Calculated properties

Compound & Space group & Theory & Remark & Net moment [μB per atom] \\
\hline
TlZn$_2$IrSe$_4$ & P$\bar{3}$m1 & HSE06 & - & 0.00 \\
K$_4$NaCuO$_3$ & Immm & r2SCAN+rVV10 & - & 0.00 \\
Cd$_{16}$PdTe$_{16}$ & I$\bar{4}$3m & r²SCAN & - & 0.00 \\
ScHf2CN2 & Pmma & r²SCAN & - & 0.00 \\
LiCu$_2$Cd$_4$Ga$_3$S$_{10}$ & C2 & r²SCAN & - & 0.00 \\
LiAgSiS$_3$ & P2$_1$/c & r2SCAN+rVV10 & - & 0.00 \\
Sc$_2$Rh$_3$Bi$_2$ & I4/mmm & r²SCAN & - & 0.00 \\
elemental tantalum & P2/m & PBEsol & - & 0.00 \\
Sr$_3$AlZrTaO$_9$ & P3m1 & r²SCAN & - & 0.00 \\
Zr3Rh4Si4 & Immm & r²SCAN & - & 0.00 \\
LuTi$_5$Pt$_5$AuGe$_6$ & Cm & r²SCAN & - & 0.00 \\
PtSc2S4 & P-1 & r²SCAN & - & 0.00 \\
GdY$_2$Sc$_3$O$_6$(O$_2$)$_3$ & Cm & PBE0 & the magnetic order is undecided & 0.39 \\
SnGe2Si2 & I-4 & r2SCAN+rVV10 & - & 0.00 \\
Li3NbO4 & Pmn21 & r²SCAN & - & 0.00 \\
Hf21Te8Se6 & Imm2 & r2SCAN+rVV10 & - & 0.00 \\
cubic antiperovskite Ca3AuN & - & PBEsol & - & 0.00 \\
Sc$_4$SeS$_5$ & C2/m & r²SCAN & - & 0.00 \\
Cs$_3$Na$_2$SnP$_3$ & Cmce & r2SCAN+rVV10 & - & 0.00 \\
CsYTiNbO$_6$F & P2$_1$ & HSE06 & - & 0.00 \\
TaNi2 & I4/mmm & PBEsol & - & 0.00 \\
BaCa$_{11}$Si$_4$Se$_{10}$ & P2$_1$/m & r2SCANh & - & 0.00 \\
MgAl2S4 & R-3m & r2SCAN+rVV10 & - & 0.00 \\
samarium digermanate & Pnma & r²SCAN & 4f moments left out & 0.00 \\